tetragonal BaMg₂AgSi [I4mm] by r2SCAN+SOC → enthalpy of formation -0.3 eV atom⁻¹
Ca3Zn2P4 [C2/m] by PET-MAD-S 1.6 (machine-learned potential) → enthalpy of formation -1.0 eV atom⁻¹
monoclinic Hf₂ZrTi₆CN₂ [Cm] by DFT (PBEsol) → enthalpy of formation -0.9 eV atom⁻¹
orthorhombic Cu₂CdPbS₂Se₂ [Fmm2] by DFT (PBEsol) → enthalpy of formation -0.3 eV atom⁻¹
orthorhombic AgCNS [Pnnm] by r2SCAN meta-GGA → enthalpy of formation 0.2 eV atom⁻¹ [lab value: AgCNS (thiocyanate, C2/c): formation enthalpy 21 kcal/mol (298 K)]
Pd2Te2I3Br [Pm] by r2SCAN+D3(BJ) → enthalpy of formation -0.5 eV atom⁻¹
orthorhombic ordered Sr₀.₅Ca₀.₅O [Pnma] by SevenNet-0 (machine-learned potential) → enthalpy of formation -2.8 eV atom⁻¹
orthorhombic ordered BeSe₀.₇₅S₀.₂₅ [Amm2] by r2SCAN meta-GGA → enthalpy of formation -0.9 eV atom⁻¹
orthorhombic Mn₂SnSe₄ [Cmmm] by r2SCAN meta-GGA → enthalpy of formation -0.7 eV atom⁻¹
hexagonal SrMgGa₄ [P6̄m2] by HSE06 hybrid DFT → enthalpy of formation -0.3 eV atom⁻¹
orthorhombic Pt₃Pd₃Ag₃AlIn₂ [Cmm2] by HSE06 hybrid DFT → enthalpy of formation -0.5 eV atom⁻¹
tetragonal NaCuInGaTe₄ [I4̄] by PET-OMAD-S (machine-learned potential) → enthalpy of formation -0.3 eV atom⁻¹